Computed values

Formula  Space group  System  Method  Result
cubic ScPtPdIn  F-43m, cubic  -  HSE06  D(E) averaged from about 0.2 eV below to about 0.2 eV above EF 0.377 states/eV per atom; average electron speed at the Fermi level 8.409 10⁵ m/s
cubic CaLaPdAu  F-43m, cubic  (110) surface, 5.1 Å thick layer  r²SCAN+SOC  D(E) averaged from about 0.2 eV below to about 0.2 eV above EF 0.763 states/eV per atom
TiNiSi2  -  (100) thin film, thickness ≈ 11 Å, indices referred to the ordered cell, Ta substituted for the outermost Ti  rev-vdW-DF2  D(E) averaged from about 0.2 eV below to about 0.2 eV above EF 0.664 states/eV per atom
tetragonal BaAg3Sn  I4mm, tetragonal  (100) surface, 9.9 Å thick layer  r²SCAN  D(E) averaged from about 0.2 eV below to about 0.2 eV above EF 0.573 states/eV per atom